First-principles data

ωB97M-V//ωB97X-D3(BJ) gives gaseous MoO2(NEt2) (name: (diethylamido)dioxomolybdenum) (remark: not checked against measurements) a vertical ionization energy of 8.24 eV, an adiabatic ionization energy of 7.93 eV, a vertical electron affinity of 1.45 eV, an adiabatic electron affinity of 1.63 eV and an anion vertical detachment energy of 1.70 eV.
ωB97M-V//ωB97X-D3(BJ) gives gaseous BF2(NH3) (name: amminedifluoroboron) (remark: not checked against measurements) a vertical ionization energy of 6.90 eV, an adiabatic electron affinity (the anion is in loosely held pieces) of 0.79 eV and an anion vertical detachment energy (the anion is in loosely held pieces) of 2.03 eV.
ωB97M-V//ωB97X-D3(BJ) gives gaseous Ti(NH2)3(NMe2) (name: triamido(dimethylamido)titanium) (remark: not checked against measurements) a vertical ionization energy of 8.14 eV, an adiabatic ionization energy of 7.16 eV, an adiabatic electron affinity of 0.36 eV and an anion vertical detachment energy of 0.94 eV.
r2SCAN-D4//ωB97X-D3(BJ) predicts that gaseous IrCp(cod) (name: (1,5-cyclooctadiene)(cyclopentadienyl)iridium) (remark: not checked against measurements) has a vertical ionization energy of 7.00 eV and an adiabatic ionization energy of 6.62 eV.